Relaxed structures from a DFT study of interstitial Au in Ge4Se3S (P-1)

They can include metastable forms and reference structures, such as a clean host or a free molecule. Learned potentials proposed many of the starting structures, and made any amorphous part.

A periodic cell (AuGe32S8Se24, charge +2, atomic moments summing to 0.7 μB), relaxed in r2SCAN+rVV10 with forces of up to 0.12 eV/Å left:
65
Lattice="-11.7588 0.0165 -0.0215 3.5389 -2.9523 -10.8487 -3.7098 -11.5476 0.0072" pbc="T T T"
Au 0.05 -8.61 -10.54
Ge -5.873 -13.403 -9.582
Ge -6.949 -7.632 -9.601
Ge -11.747 -13.519 -9.545
Ge -4.567 -4.763 -9.489
Ge -3.369 -10.566 -9.42
Ge 1.357 -4.88 -9.376
Se -8.379 -13.773 -9.264
Ge -9.211 -10.662 -9.348
Se -7.088 -5.118 -9.262
Se -2.49 -13.895 -9.196
Se -5.887 -10.877 -9.242
Se 0.015 -11.004 -9.075
Se -9.403 -8.105 -9.118
Se -3.677 -8.027 -9.104
Ge -1.374 -7.442 -9.051
Se -1.215 -5.063 -9.091
Se -6.602 -7.979 -7.062
S -4.193 -5.042 -7.061
Se -7.597 -2.242 -7.051
S -8.785 -10.961 -7.014
S -2.959 -10.967 -7.048
S -9.939 -5.161 -7.032
Se -1.773 -2.148 -7.046
Se -0.613 -8.034 -6.803
Ge -5.066 -1.834 -6.756
Ge -6.413 -10.526 -6.726
Ge -7.538 -4.766 -6.748
Ge 0.764 -1.831 -6.696
Ge -12.37 -10.633 -6.604
Ge -9.781 -7.527 -6.594
Ge -1.851 -4.624 -6.554
Ge -4.19 -7.414 -6.519
Ge -1.86 -7.115 -4.538
Ge -6.856 -12.616 -4.19
Ge -4.336 -9.745 -4.156
Ge -5.543 -3.864 -4.194
Ge -10.242 -9.703 -4.1
Ge -8 -6.897 -4.125
Ge 0.418 -3.969 -4.135
Ge -9.02 -1.126 -4.135
Se -5.465 -6.444 -4.01
S -3.135 -3.49 -3.95
Se -4.323 -12.272 -3.851
Se -11.208 -6.494 -3.856
Se -10.21 -12.243 -3.845
S -1.934 -9.446 -3.845
S -7.863 -9.302 -3.799
S -8.969 -3.544 -3.826
Se -2.473 -6.436 -1.931
Se -4.86 -9.338 -1.656
Se -11.89 -3.571 -1.659
Se -5.989 -3.559 -1.683
Se -3.569 -0.662 -1.685
Se -10.757 -9.344 -1.622
Ge -5.013 -6.829 -1.553
Se -8.338 -6.411 -1.629
Ge -2.643 -3.881 -1.608
Se -9.465 -0.662 -1.646
Ge -13.29 -9.661 -1.454
Ge -8.505 -3.872 -1.456
Ge -7.393 -9.674 -1.432
Ge -6.069 -1.031 -1.362
Ge -0.209 -1.046 -1.351
Ge -10.855 -6.82 -1.322

A periodic cell (AuGe32S8Se24, charge +2, atomic moments summing to 0.7 μB), relaxed in r2SCAN+rVV10 with forces of up to 0.22 eV/Å left:
65
Lattice="-11.7588 0.0165 -0.0215 3.5389 -2.9523 -10.8487 -3.7098 -11.5476 0.0072" pbc="T T T"
Au -3.464 -5.745 -10.621
Ge -11.816 -13.401 -9.667
Ge -6.899 -7.668 -9.556
Ge -5.878 -13.519 -9.526
Ge -3.429 -10.672 -9.468
Ge -9.324 -10.557 -9.501
Ge 1.378 -4.815 -9.451
Ge -0.976 -7.769 -9.443
Se -2.546 -13.831 -9.279
Se -5.958 -10.992 -9.25
Se -0.097 -10.892 -9.271
Se -9.399 -8.021 -9.272
Se -8.431 -13.769 -9.184
Se -3.488 -8.133 -9.115
Se -1.106 -5.22 -9.128
Se -7.115 -5.124 -9.149
Ge -4.784 -4.602 -9.039
S -2.983 -10.977 -7.1
S -8.912 -10.864 -7.099
Se -6.506 -8.03 -7.054
S -10.01 -5.136 -7.077
Se -7.705 -2.16 -7.119
Se -0.58 -8.057 -6.984
Se -1.739 -2.248 -7.037
S -4.071 -5.156 -6.879
Ge -2.913 -13.375 -6.762
Ge -12.349 -10.592 -6.784
Ge -6.505 -10.574 -6.749
Ge -9.843 -7.572 -6.741
Ge -8.944 -13.227 -6.633
Ge -4.029 -7.679 -6.603
Ge -7.701 -4.654 -6.6
Ge -1.591 -4.743 -6.623
Ge -5.227 -4.158 -4.63
Ge -12.815 -12.632 -4.237
Ge -10.248 -9.684 -4.236
Ge -4.366 -9.726 -4.155
Ge -7.889 -6.955 -4.2
Ge 0.356 -3.963 -4.167
Ge -3.12 -1.189 -4.209
Ge -2.039 -6.914 -4.106
Se -10.262 -12.244 -4.022
S -9.002 -3.527 -4.017
Se -4.339 -12.276 -3.886
S -7.854 -9.362 -3.861
Se -5.356 -6.601 -3.907
Se -11.282 -6.478 -3.865
S -2.962 -3.613 -3.892
S -1.993 -9.332 -3.824
Se -5.975 -3.602 -1.982
Se -10.773 -9.368 -1.731
Se -4.911 -9.356 -1.669
Se -8.323 -6.462 -1.695
Ge -8.543 -3.947 -1.681
Se -11.84 -3.558 -1.687
Se -9.45 -0.671 -1.722
Se -3.585 -0.71 -1.694
Se -2.456 -6.462 -1.622
Ge -6.067 -1.039 -1.583
Ge -13.296 -9.687 -1.491
Ge -7.434 -9.704 -1.49
Ge -2.623 -3.925 -1.473
Ge -10.827 -6.845 -1.375
Ge -4.969 -6.81 -1.357
Ge -0.19 -1.043 -1.392

A periodic cell (AuGe32S8Se24, charge +1), relaxed in r2SCAN+rVV10 with forces of up to 0.19 eV/Å left:
65
Lattice="-11.7588 0.0165 -0.0215 3.5389 -2.9523 -10.8487 -3.7098 -11.5476 0.0072" pbc="T T T"
Ge -11.774 -13.441 -9.551
Ge -6.985 -7.673 -9.519
Ge -1.131 -7.679 -9.516
Ge -5.846 -13.476 -9.351
Ge -9.357 -10.603 -9.421
Ge -3.513 -10.584 -9.431
Ge 1.321 -4.839 -9.428
Ge -4.499 -4.861 -9.269
Se -2.527 -13.847 -9.232
Se -6.036 -10.935 -9.203
Se -0.129 -10.931 -9.233
Se -9.488 -8.058 -9.23
Se -3.628 -8.054 -9.195
Se -7.051 -5.136 -9.229
Se -1.205 -5.148 -9.206
Se -8.369 -13.867 -8.919
S -3.032 -10.972 -7.068
S -9.982 -5.16 -7.08
S -8.957 -10.841 -7.013
Se -6.574 -7.99 -7.012
Se -0.695 -8.009 -7.025
Se -7.712 -2.219 -7.027
S -4.051 -5.233 -6.864
Ge -0.657 -10.55 -6.756
Ge -7.601 -4.764 -6.752
Se -1.697 -2.272 -6.844
Ge -6.555 -10.519 -6.727
Ge -4.041 -7.653 -6.666
Ge -9.934 -7.571 -6.739
Ge -1.64 -4.851 -6.667
Ge 0.829 -1.83 -6.732
Ge -9 -13.18 -6.352
Ge -5.302 -4.142 -4.374
Ge -2.97 -1.33 -4.41
Ge -9.107 -1.202 -4.353
Ge -10.281 -9.681 -4.283
Ge -4.477 -9.765 -4.168
Ge -7.966 -6.922 -4.165
Ge -2.138 -6.881 -4.132
Ge 0.348 -3.95 -4.126
Se -10.232 -12.281 -4.05
S -2.114 -9.304 -3.879
Se -11.364 -6.458 -3.864
S -8.997 -3.564 -3.872
Se -4.27 -12.319 -3.824
S -7.935 -9.328 -3.818
Se -5.424 -6.613 -3.838
S -2.962 -3.703 -3.831
Se -10.931 -9.248 -1.804
Se -5.943 -3.689 -1.824
Se -3.489 -0.739 -1.8
Se -9.556 -0.598 -1.826
Se -8.422 -6.393 -1.663
Ge -5.811 -1.299 -1.746
Ge -13.456 -9.598 -1.568
Se -4.991 -9.404 -1.641
Se -2.527 -6.5 -1.608
Se -11.865 -3.587 -1.628
Ge -8.508 -3.854 -1.507
Ge -7.504 -9.755 -1.444
Ge -10.934 -6.725 -1.366
Ge -2.631 -3.959 -1.407
Ge -5.031 -6.875 -1.293
Ge -0.235 -1.083 -1.294
Au -11.005 -11.605 -0.4

A periodic cell (AuGe32S8Se24, charge +1), relaxed in r2SCAN+rVV10 with forces of up to 0.11 eV/Å left:
65
Lattice="-11.7588 0.0165 -0.0215 3.5389 -2.9523 -10.8487 -3.7098 -11.5476 0.0072" pbc="T T T"
Ge -1.165 -7.543 -9.759
Ge -3.576 -10.469 -9.699
Ge -11.687 -13.578 -9.497
Ge -5.85 -13.388 -9.539
Ge -6.918 -7.657 -9.534
Ge 1.371 -4.851 -9.453
Se 0.024 -11.017 -9.412
Ge -9.179 -10.588 -9.415
Ge -4.501 -4.811 -9.433
Se -9.409 -8.071 -9.261
Se -3.635 -7.967 -9.268
Se -1.17 -5.061 -9.251
Se -2.426 -13.877 -9.236
Se -8.334 -13.811 -9.181
Se -6.04 -10.857 -9.225
Se -7.027 -5.123 -9.221
S -3.03 -10.916 -7.341
Se -0.66 -7.965 -7.268
Ge -0.738 -10.434 -7.224
S -9.938 -5.186 -7.09
S -4.053 -5.124 -7.055
S -8.885 -10.906 -7.022
Se -6.533 -7.964 -7.011
Se -7.607 -2.207 -6.985
Se -1.695 -2.185 -7.037
Ge -2.894 -13.306 -6.778
Ge -9.89 -7.598 -6.787
Ge -8.808 -13.317 -6.657
Ge -6.483 -10.5 -6.693
Ge -3.995 -7.544 -6.714
Ge -7.555 -4.787 -6.725
Ge -1.664 -4.728 -6.74
Au -12.684 -10.23 -4.877
Ge -7.889 -6.974 -4.175
Ge -5.428 -3.935 -4.15
Ge -10.174 -9.825 -4.097
Ge -11.305 -3.971 -4.131
Ge -8.892 -1.233 -4.12
Ge -3.102 -1.116 -4.109
Ge -4.482 -9.679 -3.998
Ge -2.07 -6.819 -4.011
Se -5.382 -6.487 -3.867
Se -10.084 -12.356 -3.786
Se -4.288 -12.213 -3.817
S -7.76 -9.37 -3.783
Se -11.302 -6.514 -3.827
S -8.917 -3.676 -3.769
S -3.055 -3.538 -3.798
S -2.178 -9.149 -3.276
Se -8.352 -6.507 -1.653
Se -11.854 -3.551 -1.653
Se -10.673 -9.404 -1.59
Se -2.52 -6.333 -1.565
Se -5.956 -3.614 -1.637
Se -9.371 -0.758 -1.609
Se -3.512 -0.669 -1.605
Se -4.943 -9.305 -1.541
Ge -7.438 -9.679 -1.381
Ge -5.03 -6.753 -1.352
Ge -8.484 -3.971 -1.392
Ge -2.629 -3.815 -1.409
Ge -10.842 -6.871 -1.325
Ge -5.994 -1.091 -1.266
Ge -0.134 -1.055 -1.331
Ge -13.077 -9.867 -0.957

A periodic cell (AuGe32S8Se24, charge +1), relaxed in r2SCAN+rVV10 with forces of up to 0.27 eV/Å left:
65
Lattice="-11.7588 0.0165 -0.0215 3.5389 -2.9523 -10.8487 -3.7098 -11.5476 0.0072" pbc="T T T"
Ge -0.247 -13.25 -9.994
Ge -5.931 -13.39 -9.501
Ge -3.501 -10.494 -9.502
Ge -6.965 -7.669 -9.543
Ge -1.089 -7.643 -9.513
Ge -4.511 -4.75 -9.452
Se -2.595 -13.815 -9.384
Ge -9.342 -10.569 -9.436
Ge 1.36 -4.81 -9.45
Se -8.442 -13.774 -9.211
Se -6.012 -10.873 -9.218
Se -0.126 -10.836 -9.22
Se -9.458 -8.031 -9.228
Se -3.597 -7.97 -9.224
Se -7.023 -5.116 -9.227
Se -1.156 -5.111 -9.194
S -3.057 -10.862 -7.139
S -9.933 -5.145 -7.062
S -4.069 -5.107 -7.056
Se -7.588 -2.27 -7.074
S -8.884 -10.919 -7.05
Se -6.54 -7.957 -7.03
Se -0.663 -7.984 -6.997
Se -1.758 -2.162 -6.986
Ge -2.955 -13.258 -6.851
Ge -8.746 -13.332 -6.729
Ge -6.498 -10.502 -6.717
Ge -0.678 -10.517 -6.742
Ge -9.893 -7.565 -6.728
Ge -4.022 -7.524 -6.717
Ge -7.552 -4.842 -6.729
Ge -1.693 -4.72 -6.699
Ge -8.298 -1.747 -4.772
Au -2.459 -12.55 -4.389
Ge -11.116 -3.946 -4.167
Ge -3.258 -1.141 -4.188
Ge -10.272 -9.736 -4.132
Ge -7.932 -6.917 -4.107
Ge -2.051 -6.864 -4.088
Ge -5.392 -3.953 -4.095
Ge -4.45 -9.548 -4.001
Se -10.03 -12.313 -3.762
S -7.895 -9.342 -3.764
Se -11.27 -6.503 -3.813
Se -5.406 -6.482 -3.785
S -8.644 -3.896 -3.844
S -3.016 -3.519 -3.798
S -2.059 -9.266 -3.729
Se -4.6 -12.032 -3.404
Se -11.726 -3.571 -1.671
Se -10.803 -9.386 -1.638
Se -8.338 -6.507 -1.58
Se -2.475 -6.367 -1.594
Se -5.868 -3.605 -1.58
Se -9.441 -0.645 -1.648
Se -3.64 -0.639 -1.627
Se -4.975 -9.191 -1.51
Ge -13.32 -9.724 -1.382
Ge -7.532 -9.661 -1.366
Ge -8.379 -3.964 -1.383
Ge -2.508 -3.843 -1.422
Ge -10.854 -6.849 -1.294
Ge -4.988 -6.646 -1.248
Ge -6.07 -1.106 -1.159
Ge 0.001 -1.147 -0.922

A periodic cell (AuGe32S8Se24, charge +2, atomic moments summing to 0.7 μB), relaxed in r2SCAN+rVV10 with forces of up to 0.21 eV/Å left:
65
Lattice="-11.7588 0.0165 -0.0215 3.5389 -2.9523 -10.8487 -3.7098 -11.5476 0.0072" pbc="T T T"
Ge -0.233 -13.202 -10.022
Ge -5.915 -13.373 -9.497
Ge -3.539 -10.446 -9.539
Ge -6.955 -7.667 -9.549
Ge -1.093 -7.621 -9.505
Ge -9.341 -10.561 -9.428
Ge -4.45 -4.775 -9.391
Ge 1.37 -4.792 -9.398
Se -6.983 -5.11 -9.273
Se -8.419 -13.787 -9.229
Se -2.558 -13.784 -9.224
Se -6.037 -10.858 -9.222
Se -0.129 -10.819 -9.206
Se -9.454 -8.022 -9.228
Se -3.616 -7.927 -9.229
Se -1.146 -5.091 -9.161
S -3.096 -10.763 -7.146
Se -7.541 -2.297 -7.094
S -8.9 -10.913 -7.048
Se -0.661 -7.975 -6.989
Se -6.546 -7.944 -7.029
S -9.889 -5.146 -7.048
S -4.051 -5.091 -7.008
Se -1.767 -2.129 -6.949
Ge -8.726 -13.33 -6.753
Ge -3.054 -13.091 -6.813
Ge -7.487 -4.879 -6.775
Ge -6.518 -10.49 -6.716
Ge -0.689 -10.496 -6.729
Ge -9.878 -7.572 -6.727
Ge -4.027 -7.523 -6.711
Ge -1.666 -4.716 -6.663
Ge -8.23 -1.861 -4.813
Au -2.381 -12.623 -4.39
Ge -11.106 -3.998 -4.173
Ge -10.274 -9.737 -4.142
Ge -7.927 -6.94 -4.101
Ge -2.073 -6.819 -4.077
Ge -5.378 -3.981 -4.089
Ge -3.279 -1.147 -4.144
Ge -4.482 -9.531 -3.997
Se -10.034 -12.332 -3.79
S -2.093 -9.231 -3.759
Se -11.279 -6.519 -3.801
Se -5.4 -6.513 -3.767
S -8.623 -3.952 -3.839
S -3.013 -3.526 -3.773
S -7.903 -9.369 -3.747
Se -4.586 -12.042 -3.474
Se -9.53 -0.645 -1.899
Se -10.833 -9.402 -1.653
Se -11.734 -3.58 -1.681
Se -8.337 -6.521 -1.569
Se -2.477 -6.382 -1.579
Se -5.853 -3.628 -1.574
Se -3.636 -0.658 -1.588
Ge -13.351 -9.705 -1.46
Se -4.996 -9.218 -1.484
Ge -8.362 -3.982 -1.362
Ge -2.51 -3.857 -1.395
Ge -7.556 -9.679 -1.348
Ge -10.856 -6.863 -1.275
Ge -4.992 -6.658 -1.23
Ge -6.086 -1.132 -1.19
Ge -0.07 -1.155 -1.001

A periodic cell (AuGe32S8Se24, charge +3), relaxed in r2SCAN+rVV10 with forces of up to 0.23 eV/Å left:
65
Lattice="-11.7588 0.0165 -0.0215 3.5389 -2.9523 -10.8487 -3.7098 -11.5476 0.0072" pbc="T T T"
Ge -6.929 -7.743 -9.651
Ge -11.809 -13.462 -9.642
Ge -5.857 -13.482 -9.593
Ge -0.981 -7.686 -9.563
Ge 1.268 -4.762 -9.616
Ge -9.269 -10.696 -9.46
Ge -3.377 -10.664 -9.461
Ge -4.479 -4.853 -9.543
Se -7.038 -5.198 -9.364
Se -8.36 -13.896 -9.256
Se -5.911 -10.956 -9.262
Se -9.39 -8.138 -9.255
Se -3.472 -8.115 -9.325
Se -1.195 -5.165 -9.26
Se -2.538 -13.816 -9.231
Se -0.045 -10.977 -9.204
Se -6.383 -8.097 -7.152
S -4.057 -5.268 -7.164
S -10.014 -5.185 -7.214
S -8.824 -11.073 -7.08
S -2.997 -10.923 -7.079
Ge -7.785 -4.685 -7.118
Se -7.62 -2.284 -7.097
Se -1.763 -2.245 -7.083
Se -0.58 -8.006 -7.046
Ge -3.88 -7.684 -6.876
Ge -6.436 -10.654 -6.768
Ge -9.837 -7.614 -6.821
Ge -5.037 -1.933 -6.779
Ge -2.962 -13.351 -6.689
Ge -0.62 -10.543 -6.687
Ge -1.685 -4.792 -6.747
Au -6.637 -5.829 -5.376
Ge -4.452 -9.747 -4.158
Ge -2.196 -6.974 -4.18
Ge -11.251 -3.978 -4.165
Ge -3.114 -1.169 -4.196
Ge -10.402 -9.81 -4.119
Ge -9.052 -1.133 -4.131
Ge -8.483 -6.967 -4.044
Ge -5.248 -4.014 -4.046
Se -4.337 -12.307 -3.892
Se -10.258 -12.317 -3.836
S -2.081 -9.36 -3.837
S -8.051 -9.271 -3.834
Se -11.079 -6.539 -3.83
S -2.933 -3.564 -3.822
S -8.927 -3.516 -3.779
Se -4.956 -6.535 -3.641
Se -11.827 -3.602 -1.695
Se -5.935 -3.613 -1.673
Se -3.599 -0.653 -1.711
Se -9.516 -0.648 -1.662
Se -10.856 -9.398 -1.635
Se -4.932 -9.445 -1.639
Se -8.26 -6.455 -1.631
Se -2.31 -6.521 -1.613
Ge -13.39 -9.664 -1.46
Ge -7.474 -9.679 -1.426
Ge -2.551 -3.984 -1.421
Ge -8.458 -3.906 -1.422
Ge -0.241 -1.086 -1.4
Ge -10.811 -6.878 -1.268
Ge -6.068 -1.075 -1.343
Ge -4.786 -6.994 -1.004

A periodic cell (AuGe72S18Se54, charge +2, atomic moments summing to 0.7 μB), relaxed in r2SCAN+rVV10:
145
Lattice="7.2487 8.5952 -10.8559 7.1351 8.7137 10.8612 10.3895 -8.62 10.8881" pbc="T T T"
S 5.513 6.36 -7.077
Se 7.929 9.235 -7.108
Ge 7.902 6.688 -6.753
Ge 7.543 4.625 -4.143
Ge 13.405 4.612 -4.128
Ge 9.99 7.62 -4.129
Se 10.051 5.049 -3.857
S 12.372 7.986 -3.812
Se 9.423 10.838 -3.686
Se 4.711 2.157 -1.667
Se 10.583 2.159 -1.652
Se 7.079 5.103 -1.658
Se 12.959 5.078 -1.634
Se 9.455 7.909 -1.633
Se 12.016 10.817 -1.573
Ge 2.188 1.83 -1.451
Ge 13.917 1.842 -1.436
Ge 8.064 1.86 -1.417
Ge 4.592 4.684 -1.358
Ge 10.456 4.696 -1.368
Ge 6.914 7.627 -1.42
Ge 12.801 7.622 -1.447
Ge 11.873 13.363 -1.375
Ge 9.495 10.413 -1.139
Ge 6.118 1.017 1.331
Ge 11.943 1.031 1.34
Ge 17.835 0.966 1.301
Ge 14.262 3.945 1.277
Ge 10.837 6.799 1.338
Ge 16.678 6.847 1.275
Ge 15.652 12.549 1.338
Ge 8.502 3.905 1.41
Ge 13.292 9.669 1.424
Se 17.718 3.537 1.548
Se 3.611 0.619 1.577
Se 9.453 0.649 1.641
Se 15.348 0.619 1.624
Se 5.984 3.557 1.612
Se 11.789 3.571 1.627
Se 8.333 6.439 1.615
Se 14.181 6.47 1.602
Se 10.761 9.338 1.629
Se 13.142 12.21 1.628
Se 15.575 15.083 1.63
Se 16.636 9.347 1.662
S 3.105 3.475 3.719
S 14.719 3.542 3.691
S 4.131 -2.24 3.791
S 10.028 -2.243 3.813
Se 6.488 0.693 3.833
S 8.921 3.542 3.787
Ge 16.951 4.065 3.8
Se 5.383 6.45 3.832
Se 11.243 6.474 3.843
Se 17.108 6.482 3.817
S 7.849 9.302 3.805
S 13.703 9.307 3.798
Se 10.177 12.238 3.84
Se 12.39 0.692 3.852
Se 16.046 12.238 3.851
Ge 3.208 1.038 4.03
Ge 6.514 -1.859 4.143
Ge 12.407 -1.878 4.142
Ge 9.001 1.117 4.122
Ge 14.885 1.082 4.061
Ge 5.476 3.892 4.092
Ge 11.295 3.928 4.13
Ge 7.912 6.866 4.114
Ge 13.759 6.885 4.117
Ge 10.226 9.689 4.128
Ge 12.698 12.643 4.119
Ge 16.076 9.697 4.155
Ge 18.568 12.642 4.16
Au 18.075 2.925 5.572
Ge 12.032 -4.01 6.744
Ge 8.616 -1.008 6.726
Ge 5.14 1.821 6.742
Ge 7.647 4.739 6.715
Ge 9.93 7.548 6.73
Ge 12.392 10.516 6.715
Ge 18.241 10.509 6.724
Ge 14.406 -1.1 6.765
Ge 10.921 1.779 6.779
Ge 13.459 4.786 6.774
Ge 15.752 7.614 6.791
Ge 16.274 1.703 6.855
Ge 19.541 4.766 6.866
Se 8.677 -3.559 6.993
Se 14.547 -3.613 7.036
Se 7.738 2.197 7
Se 6.572 7.992 7.006
Se 12.449 7.962 7.011
Se 18.287 7.959 7.025
S 11.001 -0.624 7.077
S 16.773 -0.612 7.082
Se 13.544 2.194 7.07
S 10.017 5.128 7.07
S 15.815 5.193 7.103
S 21.884 5.171 7.133
S 14.761 10.918 7.069
S 20.619 10.9 7.063
Se 9.192 -6.437 9.198
Se 11.581 -3.534 9.226
Se 8.091 -0.671 9.221
Se 7.13 5.106 9.215
Se 12.94 5.094 9.248
Se 9.482 8.008 9.216
Se 13.948 -0.701 9.254
Se 10.598 2.22 9.267
Se 16.446 2.248 9.288
Se 18.824 5.113 9.261
Se 15.342 8.037 9.271
Se 21.221 8.022 9.262
Ge 11.414 -1.001 9.447
Ge 10.412 4.766 9.444
Ge 16.282 4.811 9.45
Ge 9.075 -3.905 9.476
Ge 8.069 1.865 9.503
Ge 6.992 7.635 9.503
Ge 12.838 7.642 9.516
Ge 18.716 7.658 9.521
Ge 13.915 1.833 9.617
Ge 15.382 -1.82 12.228
Ge 14.288 3.96 12.239
Ge 20.162 3.957 12.233
Ge 13.05 -4.726 12.268
Ge 11.924 1.031 12.33
Ge 17.812 1.041 12.337
Ge 10.865 6.781 12.279
Ge 16.721 6.821 12.311
Ge 22.605 6.774 12.304
Se 12.869 -2.208 12.507
Se 15.28 0.713 12.527
Se 11.786 3.567 12.532
Se 17.66 3.583 12.514
Se 14.193 6.496 12.526
Se 20.076 6.493 12.519
S 12.368 0.631 14.695
Se 14.695 3.614 14.726
Ge 12.454 -1.79 14.994
Ge 14.756 1.059 15.017
Ge 17.217 4.042 15.005
Ge 14.462 -1.025 17.649
Ge 16.886 1.912 17.585
S 19.258 2.294 17.937

A periodic cell (AuGe72S18Se54, charge +1), relaxed in r2SCAN+rVV10:
145
Lattice="7.2487 8.5952 -10.8559 7.1351 8.7137 10.8612 10.3895 -8.62 10.8881" pbc="T T T"
S 5.515 6.366 -7.054
Se 7.914 9.214 -7.093
Ge 7.915 6.682 -6.753
Ge 7.547 4.62 -4.124
Ge 13.416 4.604 -4.127
Ge 9.98 7.625 -4.11
Se 10.062 5.05 -3.854
S 12.369 7.98 -3.805
Se 9.422 10.856 -3.715
S 11.531 13.786 -3.737
Se 4.714 2.148 -1.641
Se 10.586 2.16 -1.638
Se 7.093 5.078 -1.633
Se 12.969 5.07 -1.635
Se 9.456 7.925 -1.61
Se 12.016 10.821 -1.57
Ge 2.189 1.842 -1.444
Ge 8.066 1.848 -1.421
Ge 13.925 1.835 -1.433
Ge 10.463 4.693 -1.358
Ge 6.922 7.614 -1.411
Ge 12.802 7.617 -1.439
Ge 11.876 13.375 -1.37
Ge 4.595 4.675 -1.344
Ge 9.469 10.445 -1.198
Ge 6.108 1.024 1.335
Ge 11.935 1.038 1.337
Ge 17.827 0.973 1.319
Ge 14.262 3.952 1.292
Ge 10.831 6.817 1.344
Ge 16.672 6.852 1.279
Ge 15.651 12.55 1.343
Ge 8.494 3.912 1.412
Ge 13.274 9.674 1.431
Se 17.717 3.546 1.543
Se 3.597 0.634 1.576
Se 15.325 0.636 1.631
Se 9.44 0.663 1.644
Se 5.975 3.563 1.603
Se 11.781 3.58 1.616
Se 8.324 6.449 1.631
Se 14.167 6.481 1.605
Se 10.75 9.347 1.649
Se 13.138 12.214 1.645
Se 15.577 15.078 1.626
Se 16.632 9.353 1.662
S 3.102 3.497 3.75
S 14.7 3.564 3.699
S 4.135 -2.233 3.808
S 10.018 -2.234 3.821
Se 6.481 0.702 3.849
Se 12.364 0.703 3.846
S 8.92 3.545 3.793
Ge 16.947 4.068 3.8
Se 17.105 6.493 3.813
S 7.842 9.316 3.822
S 13.702 9.319 3.811
Se 5.379 6.461 3.852
Se 11.239 6.479 3.85
Se 16.044 12.238 3.861
Se 10.17 12.252 3.855
Ge 3.191 1.052 4.041
Ge 6.522 -1.853 4.142
Ge 12.401 -1.864 4.144
Ge 8.999 1.124 4.132
Ge 14.862 1.103 4.086
Ge 5.478 3.9 4.094
Ge 11.299 3.928 4.125
Ge 7.906 6.883 4.13
Ge 13.758 6.894 4.122
Ge 10.225 9.701 4.146
Ge 12.693 12.653 4.135
Ge 16.079 9.697 4.158
Ge 18.571 12.648 4.163
Au 18.042 2.906 5.569
Ge 8.607 -1.016 6.738
Ge 5.125 1.818 6.748
Ge 9.939 7.546 6.743
Ge 12.382 10.514 6.729
Ge 18.241 10.509 6.735
Ge 12.038 -4.009 6.757
Ge 14.422 -1.108 6.771
Ge 10.923 1.782 6.8
Ge 7.638 4.745 6.75
Ge 13.447 4.791 6.788
Ge 19.536 4.82 6.836
Ge 15.767 7.594 6.783
Ge 16.275 1.689 6.881
Se 8.69 -3.57 6.994
Se 14.56 -3.624 7.041
Se 7.712 2.2 7.029
Se 13.517 2.205 7.05
Se 6.592 7.997 7.016
Se 12.461 7.96 7.023
Se 18.302 7.959 7.02
S 10.988 -0.63 7.072
S 16.791 -0.646 7.107
S 10.02 5.127 7.079
S 15.814 5.178 7.095
S 14.758 10.907 7.067
S 20.624 10.896 7.061
Se 9.199 -6.434 9.228
Se 11.587 -3.538 9.241
Se 8.085 -0.67 9.232
Se 9.499 8.018 9.232
Se 13.95 -0.695 9.266
Se 10.592 2.222 9.286
Se 16.452 2.237 9.322
Se 7.145 5.097 9.255
Se 12.958 5.096 9.273
Se 18.83 5.095 9.281
Se 15.353 8.019 9.268
Se 21.231 8.011 9.265
Ge 11.422 -1 9.443
Ge 9.078 -3.903 9.489
Ge 8.057 1.864 9.528
Ge 10.428 4.774 9.455
Ge 16.29 4.806 9.453
Ge 7.003 7.632 9.517
Ge 12.848 7.633 9.538
Ge 18.721 7.633 9.527
Ge 13.905 1.837 9.593
Ge 15.376 -1.812 12.239
Ge 14.282 3.964 12.242
Ge 20.152 3.967 12.238
Ge 13.046 -4.714 12.29
Ge 11.918 1.049 12.324
Ge 17.803 1.052 12.347
Ge 10.863 6.795 12.293
Ge 16.721 6.828 12.314
Ge 22.6 6.789 12.324
Se 12.857 -2.189 12.503
Se 15.273 0.72 12.521
Se 11.773 3.588 12.527
Se 17.645 3.596 12.527
Se 14.194 6.499 12.517
Se 20.073 6.501 12.522
S 12.361 0.668 14.688
Se 14.69 3.628 14.737
Ge 12.449 -1.755 14.999
Ge 14.753 1.074 15.012
Ge 17.217 4.05 15.018
Ge 14.483 -1.039 17.65
Ge 16.877 1.917 17.607
S 19.257 2.291 17.939
